First-principles data

Formula & Space group & Method & Result \\
\hline
B1 Ni4 Si1 & P$\bar{6}$ & PBEsol & total magnetic moment per atom 0.0 Bohr magnetons per atom \\
SrMn2Sb2 & P-3m1 & r2SCAN+rVV10 & heat of formation -0.7 eV per atom \\